SiO2 on the polar faces of 4H-SiC, Si atom (bonded to 1 H at 1.44 Å and 3 O at 1.61 to 1.64 Å; bonded to the added H; 2.6 Å into the amorphous SiO2 from the interface at the Si face (0001) of 4H-SiC) at an O vacancy with added 2 H (charge 0; 1.0 Å into the amorphous SiO2 from the interface at the Si face (0001) of 4H-SiC) in a stack by hybrid DFT (HSE06) (remark: one small model of the interface) → ground-state IAO charge of Si 1.57 e
an extra Ge atom in hydrogenated amorphous silicon carbide (SiC:H) with 42% H, mean over cells' lowest sites by r2SCAN+rVV10 on r2SCAN geometries (remark: not checked against measurements; the glass is a bond-switching model; charge or spin leaves the guest in some cells; a charge between them is left out, as it didn't stay on the guest; inside a band) → (2+/0) charge transition level above the VBM -0.05 eV
amorphous In-Ga oxide (In:Ga = 1:5), Ga atom (bonded to 5 O; to 4 O without the defect; 3.62 Å from the defect) at an O vacancy holding one H (charge +1; as H on metal; the missing O was bonded to 3 Ga; nearest metals Ga at 1.5 Å, Ga at 1.9 Å, Ga at 3.4 Å, Ga at 3.6 Å and Ga at 3.6 Å) by DFT (r2SCAN) (remark: such values missed their lab check; a learned potential made the glass; includes a lasting rearrangement of the glass) → ⁷¹Ga C_Q 10.7 MHz, asymmetry parameter of the nuclear quadrupole interaction 0.71
gas-phase oxidative addition TaHCp2 + SiH4 → TaH2(SiH3)Cp2 by ωB97X-D3(BJ) → Si–H distance in the product (broken bond) 2.44 Å, BO_Mayer(Si–H) of the broken bond in the product 0.06, newly formed Ta–Si bond distance in the product 2.58 Å, Mayer bond index for the Ta-Si bond formed in the product 0.92, newly formed Ta–H bond distance in the product 1.75 Å, Mayer bond index for the Ta-H bond formed in the product 0.86
AlN (wurtzite), Zn content 8.33% and Hf content 8.33% of cation sites, film orientation (0001), biaxial strain -1%, one Al<sub>40</sub>Zn<sub>4</sub>Hf<sub>4</sub>N<sub>48</sub> SQS, switching path: uniform, via layered hexagonal by DFT-PBEsol (remark: the same calculation in r2SCAN+rVV10 missed its lab check; real films switch at far lower fields) → E<sub>c</sub>,int from the path's maximum slope, forward direction 32.6 MV/cm, intrinsic coercive field from the maximum slope of the switching path, backward 32.5 MV/cm
wurtzite zinc(II) oxide, complex of H at an interstitial site and Ag on the Zn site, most stable configuration of each charge state by hybrid DFT (HSE06) (remark: not checked against measurements) → (+1/0) charge transition level above the VBM at -1.5% hydrostatic volume change 0.590 eV, (+1/0) charge transition level above the VBM at +1.5% hydrostatic volume change 0.599 eV, thermodynamic transition level ε(+1/0) relative to the valence band maximum under -2% biaxial strain in the (001) plane 0.342 eV, thermodynamic transition level ε(+1/0) relative to the valence band maximum under +2% biaxial strain in the (001) plane 0.774 eV, defect level E(+1/0) − E<sub>v</sub> in the most stable orientation, uniaxially stressed along [100] to -1% strain 0.552 eV, defect level E(+1/0) − E<sub>v</sub> in the most stable orientation, uniaxially stressed along [100] to +1% strain 0.621 eV
TaN(001)/a-Al<sub>2</sub>O<sub>3</sub>/TaN(001) MIM structure, O atom (bonded to 4 Al at 1.87 to 2.10 Å; 5.4 Å into the amorphous Al2O3 from the electrode's outer plane) in a stack by LAK ΔSCF on r2SCAN geometries (remark: atoms' shifts narrowly missed their lab check; one small model of the interface; the stack has a lower, rebuilt form; the shift's zero is unsure by a few tenths of an eV) → ΔBE(O 1s) vs. the mean in amorphous Al<sub>2</sub>O<sub>3</sub> at 3–5.5 Å from the metal -0.06 eV
amorphous phase of In-Ga-Zn-O with 1:4:1 cation stoichiometry, O atom (neighbours Ga at 1.98 Å (which has 5 O), Zn at 1.98 Å (4 O), Zn at 2.01 Å (4 O), In at 2.31 Å (5 O); 2.42 Å from the defect) at an O vacancy with one H 4.3 Å away (charge 0; as H on metal; the missing O was bonded to 3 Ga; the metals nearest to the vacant site are Ga at 1.7 Å, Zn at 2.0 Å, In at 2.1 Å, Ga at 3.1 Å and Zn at 3.4 Å) by DFT (r2SCAN) (remark: a learned potential made the glass; this form is never the stable one in HSE06) → s-orbital spin population in the atom's PAW sphere 0.004 electrons, l = 1 projected spin population in the atom's PAW augmentation sphere 0.044 electrons
intermediate in the aqueous cleavage of the B-O bond of [B(OH)3-OSiH3]⁻ (a cluster model of borosilicate glass) by HF, 3 further explicit waters, etchant at 1 mol/L, dissociative path; at this point: with the bond broken and nothing in its place by ωB97M-V/SMD//B3LYP-D4 → IAO partial charge of the central B 0.95 e, IAO partial charge of the leaving oxygen atom -0.95 e
reaction Mo(CH2CHCH2)Cp(CO)2* → Mo(CH2CHCH2)(CO)2* + (Cp)* on Mo(110) precovered with 1.1 (Cp) per nm², supercell area of 1.75 nm² by harmonic transition-state theory on optB88-vdW//rev-vdW-DF2 (remark: the same calculation in rev-vdW-DF2 missed its lab check on clean surfaces' barriers; the saddle has no imaginary mode on a rigid slab; a lower path may have been missed; DFT didn't follow the whole path; may be too fast, as any rise to the separated fragments isn't counted) → log10 γ (reaction probability per gas-phase collision with the surface, no blocking by the layer, 300 °C) 0.0
diamond cubic Si [Fd-3m], Au on Si's site next to Ge on Si's site, net spin 2 μB at charge +1 and 3 μB at charge 0 by HISS (remark: the spin is unsure; from an extrapolated curve; such barriers missed their lab check, and real ones can be far lower) → classical h⁺ capture barrier (CCD curve crossing, q<sub>initial</sub> = 0) 0.09 eV
C (carbon) [Fd-3m, No. 227], W substitutional, charge +1, spin 1/2, about D2d symmetry, nucleus: W with 12 C at 1.86 to 2.60 Å, part of the defect and with the most spin by hybrid DFT (HSE06) → site spin magnetisation (Voronoi-cell integration) 0.697 electrons, s-orbital spin population in the atom's PAW sphere 0.073 electrons, N<sub>d</sub>↑ − N<sub>d</sub>↓ in the atom's PAW sphere 0.700 electrons, f-electron spin density integrated over the atomic PAW sphere -0.001 electrons
baddeleyite-type hafnium dioxide, complex of an O monovacancy and Lu on the Hf site, O site (3 × Hf, 2.04–2.14 Å), q = +1 by DFT (r2SCAN) (remark: such values missed their lab check) → initial-state O 1s ΔBE referenced to the defect-free host (1 atom, distance to defect center 3.1 Å, algebraic maximum over 3 nonequivalent sites at that distance) 0.42 eV, initial-state O 1s core-level shift ΔE<sub>B</sub> with respect to the perfect crystal for the atom at 3.2 Å from the defect centre 0.77 eV, initial-state O 1s core-level shift ΔE<sub>B</sub> with respect to the perfect crystal for the atom at 3.3 Å from the defect centre 0.22 eV, initial-state O 1s core-level shift ΔE<sub>B</sub> with respect to the perfect crystal for the atom at 4.1 Å from the defect centre 0.21 eV, initial-state O 1s core-level shift ΔE<sub>B</sub> with respect to the perfect crystal for the atom at 4.5 Å from the defect centre 0.45 eV, initial-state O 1s core-level shift ΔE<sub>B</sub> with respect to the perfect crystal for the atom at 4.7 Å from the defect centre 0.31 eV
Cl_O defect in amorphous InGaZnO<sub>4</sub>, original O-site coordination: 1 Zn + 3 In at 1.91, 2.16, 2.16 and 2.29 Å, respectively by hybrid DFT (HSE06) (remark: a learned potential made the glass; not checked against measurements; one site in one model) → Fermi level, counted upwards from the conduction band minimum, at which the ion takes two electrons and parts into a neutral O vacancy and a distant ion (charge +1) 0.47 eV
a-SiO<sub>2</sub> (4.1 OH/nm²), etch step (*O)Si(OH)3 + H2O(g) + NH3(g) → *OH + NH3(g) + Si(OH)4(g) (H2O breaking the last Si-O back bond, with NH3 as the proton's relay; once the site has reacted with 2 H2O), four-coordinate Si site, Si-O = 1.60/1.61/1.63/1.64 Å in the initial state, 1.63 Å bond dissociates, 1.45 nm² periodic cell by transition-state theory on HSE06-D3(BJ)//r2SCAN+rVV10 (remark: r2SCAN+rVV10 missed its lab check on barriers; a higher saddle may lie on the way; one patch of a glass that a learned potential made; one site of one small amorphous model; the products lie above the transition state; the reference surface relaxed to a lower form; the surface is metastable, as it has a lower form) → log₁₀[k(25 °C)/s⁻¹] for reaction from the adsorbed complex -11.1, log₁₀[k(250 °C)/s⁻¹] for reaction from the adsorbed complex -1.2, log₁₀[k(600 °C)/s⁻¹] for reaction from the adsorbed complex 4.1
a single Cu adatom on Al(111) with Si in a quarter of its top layer by r2SCAN+rVV10 (remark: the adatom is metastable, as it's lower once it enters or rearranges the surface; it's partly embedded in the top layer; the added element's arrangement is assumed) → shortest interatomic distance to Si at the equilibrium adsorption site (lowest in energy) 2.20 Å, height above the topmost atom of the clean surface at the most stable adsorption site 0.97 Å, adatom spin moment magnitude (Hirshfeld) at the preferred adsorption site 0.00 μB